BEEF-vdW predicts that Zr3Sb (I-4) has an enthalpy of formation of -0.5 eV atom⁻¹.
MS1 gives Ba5As2OSe (P4/mmm) an enthalpy of formation of -1.7 eV atom⁻¹.
PBEsol gives CuMn4C2As (P-6m2) an enthalpy of formation of 0.0 eV atom⁻¹.
r2SCAN+D3(BJ) predicts that moncheite (platinum ditelluride) has an enthalpy of formation of -0.4 eV atom⁻¹. Measurements on it find a formation enthalpy of -14 kcal/mol (298 K).
vdW-DF-C09 gives HgZn2CdSe3Te (Cm) (Cm ordering, 50% unlike pairs) (remark: doubtful: it includes the strain energy of another functional's geometry) an enthalpy of formation of -0.4 eV atom⁻¹.
PBEsol predicts that Co4Rh (I4/m) has an enthalpy of formation of 0.1 eV atom⁻¹.
PET-OMat-S (machine-learned potential) predicts that Os4IrCoSi2 (P-4m2) has an enthalpy of formation of 0.0 eV atom⁻¹.
SevenNet-0 (machine-learned potential) gives PdBaO3 (P63/mmc) an enthalpy of formation of -1.4 eV atom⁻¹.
r2SCAN+D3(BJ) gives Sn2HfS6 (C2/m) an enthalpy of formation of -1.0 eV atom⁻¹.
PBEsol gives YbLiSi (P-6m2) an enthalpy of formation of -0.4 eV atom⁻¹.
RPA@r2SCAN gives Pd2Nb (Immm) (remark: doubtful: it includes the strain energy of another functional's geometry) an enthalpy of formation of -0.5 eV atom⁻¹.
r2SCAN gives NiAuCuIn (P4222) an enthalpy of formation of -0.1 eV atom⁻¹.
optPBE-vdW predicts that Al3NiPt2 (P4/mmm) has an enthalpy of formation of -0.8 eV atom⁻¹.
r2SCAN predicts that VCo4Ge (Pmc21) (remark: doubtful: it includes the strain energy of another functional's geometry) has an enthalpy of formation of 0.0 eV atom⁻¹.
r2SCAN predicts that BeHg4S5 (P3m1) (remark: doubtful) has an enthalpy of formation of -0.3 eV atom⁻¹.
PET-OMat-S (machine-learned potential) gives WMnGaC (P-6m2) an enthalpy of formation of -0.1 eV atom⁻¹.
HSE06 gives kesterite CZGeSe an enthalpy of formation of -0.5 eV atom⁻¹.
HSE06 predicts that NiFePt2 (Imm2) (remark: doubtful: it includes the strain energy of another functional's geometry) has an enthalpy of formation of -0.3 eV atom⁻¹.
r2SCAN gives AgScS2 (P3m1) an enthalpy of formation of -1.5 eV atom⁻¹.
PBEsol gives SrCaZr2O6 (P4/mmm) an enthalpy of formation of -3.3 eV atom⁻¹.
PBEsol predicts that TaCrCa2O6 (C2/m) has an enthalpy of formation of -2.9 eV atom⁻¹.
r2SCAN predicts that Ir2Cu2Ag2Ni (P1) (P1 ordering, 68% unlike pairs) has an enthalpy of formation of 0.3 eV atom⁻¹.
PET-OMat-S (machine-learned potential) predicts that Ni6PdIr2Mn3 (Pmm2) has an enthalpy of formation of -0.1 eV atom⁻¹.
PET-OMAD-S (machine-learned potential) predicts that SrWAs3 (C2/m) has an enthalpy of formation of -0.2 eV atom⁻¹.
LDA predicts that MgSc2Sn2 (P4/mbm) (remark: doubtful: it includes the strain energy of another functional's geometry) has an enthalpy of formation of -0.6 eV atom⁻¹.
PET-OMat-S (machine-learned potential) predicts that Hg3ZnS4 (Amm2) (Ima2 order) has an enthalpy of formation of -0.3 eV atom⁻¹.
r2SCAN predicts that YPd2Sn2 (I4/mmm) has an enthalpy of formation of -0.7 eV atom⁻¹.
PET-MAD-S 1.6 (machine-learned potential) predicts that Sn4SiGe3 (Pmm2) has an enthalpy of formation of 0.1 eV atom⁻¹.
PBEsol predicts that GaTlIr2Fe2Hf2 (P-4m2) has an enthalpy of formation of -0.4 eV atom⁻¹.
HSE06 predicts that Sn4Ni (P3121) has an enthalpy of formation of 0.0 eV atom⁻¹.
MACE-MPA-0 (machine-learned potential) gives GaScY2N4 (C2) an enthalpy of formation of -1.3 eV atom⁻¹.
HSE06 predicts that AlW2Nb (I41/amd) (remark: doubtful: it includes the strain energy of another functional's geometry) has an enthalpy of formation of 0.2 eV atom⁻¹.